First-principles data

gaseous Ga2(C11H23NO3)2(Me)2 in the saturated vapor over solid Ga2(C11H23NO3)2(Me)2 (C11H23NO3 has SMILES COCCN(CC(C)(C)[O-])CC(C)(C)[O-]) (molecular crystal, space group P-1, 1 formula unit per primitive cell, hypothetical packing copied from the Al analogue) was studied in rev-vdW-DF2 (remark: this method missed its lab check on differences between like compounds; melting and decomposition are ignored; this method overstates metal-organics' vapor pressures, on average over tenfold; this functional's sublimation energies depend on the pseudopotentials), where its amount fraction at the temperature at which the equilibrium vapour pressure is 1 Torr equals 0.21. The reaction Hf* + 4 F* + Zn(C2H5)2(g) → Hf vacancy + HfF3(C2H5)(g) + ZnF(C2H5)(g) at a top Hf atom (originally bonded to 6 F) on HfF4(-111) surface (1.78 nm² cell) was studied in RPBE//r2SCAN+rVV10 (remark: r2SCAN+rVV10 missed its lab check on which materials etch), where its overall ΔE per removed atom equals 2.19 eV. an oxygen vacancy near the a-SiO2/β-Ga2O3(-201) interface (1.0 Å into the β-Ga2O3 from interface 1, at a site bonded to 3 Ga) was studied in HSE06 (remark: one site in one model; this method missed its lab check), where its E(+2/0) − EV(β-Ga2O3) equals 2.45 eV, its transition level below conduction band of β-Ga2O3 (+2/0) equals 1.74 eV, its trap energy ET − EV for the +2/0 transition, with respect to the a-SiO2 valence band equals 3.31 eV and its depth of the (+2/0) defect level below the conduction band edge of amorphous SiO2 equals 4.16 eV. Ga substituting for Si neighboring Sn substituting for Si in α-quartz SiO2 (space group P3221, trigonal) (charge 0, spin 1/2, about C1 symmetry, nucleus: Si with 4 O at 1.59 to 1.62 Å, 3.34 Å from the atom with the most spin) was studied in r2SCAN on HSE06 geometries, where its spin density integrated over the atom's Voronoi cell equals -0.001 electrons. Si2H6 over fluorinated rutile SnO2(110) bearing F at 4.7 nm⁻² in terminal and 4.7 nm⁻² in bridging sites (coverage 0.78 per nm², intact) was studied in r2SCAN+rVV10 (remark: the gap nearly closes, so it's sensitive to the cell and method; at best metastable, as a reacted form is lower in r2SCAN+rVV10), where its minimum nonbonded Si(ads)···F(surf) distance equals 3.09 Å, its largest adsorption-induced change in Si-Si bond length equals 0.022 Å and its largest Si-H bond length change upon adsorption equals -0.005 Å. Within rev-vdW-DF2, the reaction Ni(cyclo[CCHCHCHCH])(Cp)* → Ni(Cp)* + cyclo[CCHCHCHCH]* on Ni/Si-terminated NiSi(010) (axes b < a < c) (remark: this method puts whole depositions too far uphill; an adsorbate's ring lies on the surface, and has nearly left its metal) is found to have a surface reaction energy ΔE, each adsorbate in its own cell of -0.53 eV. The band of the in-plane vibration of H bonded to three Ru (the lower in wavenumber of 2 such; one mode per cell) at the reacting site after the step NMe2* → MeN=CH2* + H* (earlier: NMe2 is adsorbed alone) on pristine Ru(0001) (1.0 nm² cell) was studied in rev-vdW-DF2 (remark: not checked against measurements; the product may have lower forms), where its per-cell infrared absorption intensity for light polarized normal to the surface equals 0.0 km/mol. a bilayer of GaSe-type Ga2SSe (Se-Ga-Ga-S from the bottom) on GaSe in AbbA CbbC stacking (sites lettered from the bottom, anions in capitals, strained to a common lattice) was studied in optB86b-vdW (remark: not checked against measurements), where its VBM relative to the vacuum level above equals -5.945 eV and its conduction band minimum relative to the top vacuum level equals -4.395 eV. Within r2SCAN+rVV10, a free-standing HfO2 slab (parent phase: polar orthorhombic Pca21, orientation: (111), cation layers: 10) (polar axis c, bare) (remark: not checked against measurements) is found to have a mean cation Bader charge QB in cation layer 1 from the positively polarised surface of 2.63 e, a mean cation Bader charge QB in cation layer 2 from the positively polarised surface of 2.66 e, a mean cation Bader charge QB in cation layer 3 from the positively polarised surface of 2.66 e, a mean cation Bader charge QB in cation layer 4 from the positively polarised surface of 2.66 e, a mean cation Bader charge QB in cation layer 5 from the positively polarised surface of 2.66 e and a mean cation Bader charge QB in cation layer 6 from the positively polarised surface of 2.66 e. Within r2SCAN ΔSCF on HSE06 geometries, an Al atom (bonded to 3 O at 1.72 to 1.82 Å and 1 N at 1.90 Å; bonded to the added N; 0.6 Å into the amorphous InGaZn4O7 from the interface) at an O vacancy with added N (charge -1; 0.9 Å into the amorphous InGaZn4O7 from the interface) in a stack of amorphous Al2O3 film on amorphous InGaZn4O7 (remark: atoms' shifts narrowly missed their lab check; one small model of the interface; the frozen core made Al's shifts 12% off in test molecules; includes this model's interface dipole) is found to have a core-level shift (CLS) of Al 2p from its mean binding energy inside the pristine (defect-free) amorphous Al2O3 of -1.20 eV. Within r2SCAN, an O vacancy holding one H (charge 0; with one electron trapped on metals) in amorphous indium gallium zinc oxide with an atomic ratio of In:Ga:Zn = 2:3:1 (remark: not checked against measurements; a learned potential made the glass; such forms are almost never the stable ones; some sites may ionize in a larger cell; some sites aren't minima in HSE06; some sites have a separate and much higher structure than the next lower charge's) is found to have a second-moment width √M2 of the whole EPR spectrum from In, Ga and H hyperfine couplings (mean value for 22 sites) of 239.7 mT, a SD of the complete ESR hyperfine pattern from In, Ga and H (minimum of 22 sites) of 66.3 mT, a greatest overall electron spin resonance rms line width due to In, Ga and H hyperfine structure among 22 sites of 787.2 mT and a standard deviation (1σ) across 22 sites of the overall rms ESR linewidth from In, Ga and H hyperfine coupling of 190.0 mT. An O atom (bonded to 2 Ga and 2 Zn at 1.90 to 2.27 Å) in amorphous gallium-zinc oxide (1:1 Ga:Zn) (defect-free, quenched sample 7) was studied in LAK on r2SCAN geometries (remark: such values missed their lab check; a learned potential made the glass), where its ¹⁷O C_Q equals -3.23 MHz. the P21/c monoclinic phase of ZrO2 with Nd dopants at 6.25% of cation sites and charge-neutralizing O vacancies at 1.56% of sites (clamped to the polar phase's (001) plane at 0% biaxial strain, in its own lowest orientation, one quasi-random Zr30Nd2O63 cell) was studied in PBEsol (remark: not checked against measurements), where its energy relative to the polar orthorhombic Pca2_1 film equals -26.5 meV per formula unit. Within PBEsol on HSE06 geometries, Be substituting for Ga neighboring P substituting for N in wurtzite GaN (space group P63mc, hexagonal) (charge 0, spin 1/2, about Cs symmetry, nucleus: P with 3 Ga at 2.24 to 2.25 Å and 1 Be at 2.25 Å, part of the defect and with the most spin) (remark: the isotropic part lacks core polarization; in a test radical the isotropic part was over 25% off the all-electron value) is found to have an isotropic component of the phosphorus-31 hyperfine tensor of 233 MHz and an anisotropic part of the ³¹P hyperfine tensor, (A∥ − a_iso)/2 of 156 MHz. Within rev-vdW-DF2, an ordered monolayer of the phosphonic acid C6H7O3P (R-PO(OH)2 → RPO3H* + ½ H2, R = phenyl) on clean aluminum (111) surface (4.15 molecules per nm², 2 per cell) (remark: this kind of calculation missed its lab check; such changes were mostly too negative; a thicker slab binds a little more weakly) is found to have a coating-induced work function change of -1.91 eV. Within PBEsol, Fe at an interstitial site in sinoite (Si2N2O) (in the lowest form on its migration path) (remark: the supercell may bias an open shell's anisotropy; not checked against measurements) is found to have a min eig(Pij), elastic dipole tensor, q = +2, EF − E_VBM = 0 (positive for expansion) of -13.8 eV, a median eigenvalue of Pij for q = +2 and EF = Ev (positive = lattice expansion) of -11.7 eV and a highest elastic dipole principal value for the defect with charge +2, Fermi level at the top of the valence band (expansion positive) of -8.1 eV.